{"compound": "monolayer PdSe2 on Ti(0001)", "method": "r2SCAN+rVV10", "remark": "the sheet didn't stay whole", "unrelaxed interfacial cleavage energy [J/m²]": 5.184, "interfacial spacing [Å]": 2.024, "WF of the contact [eV]": 4.640, "vacuum-level shift ΔE_vac upon sheet adsorption [eV]": 0.542}
{"compound": "monolayer MoTe2 on Sn(101)", "method": "r2SCAN+rVV10", "unrelaxed interfacial cleavage energy [J/m²]": 0.410, "interfacial spacing [Å]": 3.298, "WF of the contact [eV]": 4.168, "vacuum-level shift ΔE_vac upon sheet adsorption [eV]": 0.051}
{"compound": "1L-PdS2/Cu (100) interface", "method": "r2SCAN+rVV10", "unrelaxed interfacial cleavage energy [J/m²]": 1.293, "interfacial spacing [Å]": 2.052, "WF of the contact [eV]": 4.603, "vacuum-level shift ΔE_vac upon sheet adsorption [eV]": 0.015}
{"compound": "1L-BiOI/Hf (0001) interface", "method": "r2SCAN+rVV10", "unrelaxed interfacial cleavage energy [J/m²]": 0.985, "interfacial spacing [Å]": 2.521, "WF of the contact [eV]": 4.551, "vacuum-level shift ΔE_vac upon sheet adsorption [eV]": -0.433}